First-principles data

When rhombohedral F3 N1 Na2 Sr2 in #166 is calculated with r2SCAN+rVV10, the magnetic moment per atom is 0.00 μB per atom. We ran DFT (r2SCAN) on orthorhombic Cu1 F6 In1 in #34 and found that its magnetic moment per atom is 0.00 μB per atom. When Cu2WO4 in P4/nbm is calculated with DFT (r2SCAN), the magnetic moment per atom is 0.00 μB per atom. We ran r2SCAN+U on CrVF6 in R-3 and found that its magnetic moment per atom is 0.62 μB per atom. When tetragonal Np1 Ru2 Si2 in #139 is calculated with DFT (PBE), the magnetic moment per atom is 0.71 μB per atom. When MgCdS2 in P3m1 is calculated with r2SCAN+rVV10, the magnetic moment per atom is 0.00 μB per atom. When RbPaF6 in P-31c is calculated with DFT (r2SCAN), the magnetic moment per atom is 0.00 μB per atom. We ran DFT (PBE) on tetragonal Dy2 Rh2 Sn1 in #127 (remark: 4f moments left out) and found that its magnetic moment per atom is 0.00 μB per atom. When MgMnIrO6 in P312 is calculated with DFT (r2SCAN), the magnetic moment per atom is 0.00 μB per atom. When Cs3Mn2O6 in R3m is calculated with r2SCAN+U (remark: the magnetic order is undecided), the magnetic moment per atom is 0.00 μB per atom. We ran rev-vdW-DF2 on monoclinic SnH4 (tin tetrahydride) in #15 and found that its magnetic moment per atom is 0.00 μB per atom. When orthorhombic Cu2 F11 Tl7 in #38 is calculated with DFT (r2SCAN), the magnetic moment per atom is 0.00 μB per atom. When rhombohedral Ca3 Mn1 O6 Zn1 in #167 is calculated with r2SCAN+U, the magnetic moment per atom is 0.00 μB per atom. When CsCdBr3 in P63/mmc is calculated with HSEsol, the magnetic moment per atom is 0.00 μB per atom. We ran r2SCAN+rVV10 on orthorhombic Cs1 La1 Mn1 Se3 in #63 and found that its magnetic moment per atom is 0.00 μB per atom. We ran r2SCAN+rVV10 on monoclinic Cu1 F4 Tl2 in #14 and found that its magnetic moment per atom is 0.14 μB per atom.